r2SCAN run on CaPd5In2 in I4/mmm finished: number of 4d electrons per palladium atom in filled states = 9.5, DOS-weighted average of E − E_F over occupied Pd 4d states = -2.79 eV, number of 5s electrons per indium atom in filled states = 1.0, DOS-weighted average of E − E_F over occupied In 5s states = -6.59 eV, number of 5p electrons per indium atom in filled states = 2.1, DOS-weighted average of E − E_F over occupied In 5p states = -3.81 eV
r2SCAN run on monoclinic PdPt10In6 in C2/m finished: number of 5p electrons per indium atom in filled states = 2.0, DOS-weighted average of E − E_F over occupied In 5p states = -4.34 eV
r2SCAN+U run on orthorhombic CaV2O5 in Pmmn finished: number of 3d electrons per vanadium atom in filled states = 3.0, normalized first moment of the occupied V 3d projected density of states about the VBM = -3.80 eV, number of 2p electrons per oxygen atom in filled states = 5.0, normalized first moment of the occupied O 2p projected density of states about the VBM = -4.19 eV
r2SCAN run on tetragonal Cs2EuV4O12 in P4/mmm finished: number of 5p electrons per cesium atom in filled states = 5.9, DOS-weighted average of E − E_F over occupied Cs 5p states = -8.97 eV, number of 5d electrons per europium atom in filled states = 0.8, DOS-weighted average of E − E_F over occupied Eu 5d states = -5.76 eV, number of 4f electrons per europium atom in filled states = 6.7, DOS-weighted average of E − E_F over occupied Eu 4f states = -0.47 eV
r2SCAN run on monoclinic Ac2GaSi in P21/m finished: number of 4p electrons per gallium atom in filled states = 2.2, DOS-weighted average of E − E_F over occupied Ga 4p states = -2.40 eV, number of 3p electrons per silicon atom in filled states = 2.8, DOS-weighted average of E − E_F over occupied Si 3p states = -2.32 eV
r2SCAN run on tetragonal Dy2InGe2 in P4/mbm finished: number of 5d electrons per dysprosium atom in filled states = 2.2, DOS-weighted average of E − E_F over occupied Dy 5d states = -2.68 eV, number of 5s electrons per indium atom in filled states = 1.1, DOS-weighted average of E − E_F over occupied In 5s states = -5.80 eV, number of 5p electrons per indium atom in filled states = 2.0, DOS-weighted average of E − E_F over occupied In 5p states = -3.44 eV
r2SCAN run on tetragonal Sc2WO6 in P42/mnm finished: number of 3d electrons per scandium atom in filled states = 1.1, normalized first moment of the occupied Sc 3d projected density of states about the VBM = -3.11 eV, number of 5d electrons per tungsten atom in filled states = 3.0, normalized first moment of the occupied W 5d projected density of states about the VBM = -4.65 eV, number of 2p electrons per oxygen atom in filled states = 4.9, normalized first moment of the occupied O 2p projected density of states about the VBM = -2.61 eV
r2SCAN run on Sc2Pt9In in P4/mmm finished: number of 3d electrons per scandium atom in filled states = 1.8, DOS-weighted average of E − E_F over occupied Sc 3d states = -3.08 eV, number of 5d electrons per platinum atom in filled states = 9.0, DOS-weighted average of E − E_F over occupied Pt 5d states = -3.30 eV, number of 5s electrons per indium atom in filled states = 1.2, DOS-weighted average of E − E_F over occupied In 5s states = -6.15 eV
r2SCAN run on orthorhombic Zr5Si2Se2 in Cmce finished: number of 4d electrons per zirconium atom in filled states = 3.2, DOS-weighted average of E − E_F over occupied Zr 4d states = -2.46 eV, number of 3p electrons per silicon atom in filled states = 2.9, DOS-weighted average of E − E_F over occupied Si 3p states = -3.47 eV, number of 4p electrons per selenium atom in filled states = 4.5, DOS-weighted average of E − E_F over occupied Se 4p states = -5.23 eV
r2SCAN run on Pt2TiAl in C2/m finished: number of 5d electrons per platinum atom in filled states = 9.0, DOS-weighted average of E − E_F over occupied Pt 5d states = -4.21 eV, number of 3d electrons per titanium atom in filled states = 2.8, DOS-weighted average of E − E_F over occupied Ti 3d states = -2.34 eV, number of 3p electrons per aluminum atom in filled states = 2.4, DOS-weighted average of E − E_F over occupied Al 3p states = -4.55 eV
r2SCAN run on tetragonal CaAgGa6 in P4/mmm finished: number of 4d electrons per silver atom in filled states = 9.6, DOS-weighted average of E − E_F over occupied Ag 4d states = -6.00 eV, number of 4s electrons per gallium atom in filled states = 1.1, DOS-weighted average of E − E_F over occupied Ga 4s states = -6.62 eV, number of 4p electrons per gallium atom in filled states = 2.2, DOS-weighted average of E − E_F over occupied Ga 4p states = -3.57 eV
r2SCAN run on orthorhombic CsPbRhF6 in Imma finished: number of 4d electrons per rhodium atom in filled states = 7.1, normalized first moment of the occupied Rh 4d projected density of states about the VBM = -2.13 eV, number of 2p electrons per fluorine atom in filled states = 5.6, normalized first moment of the occupied F 2p projected density of states about the VBM = -4.19 eV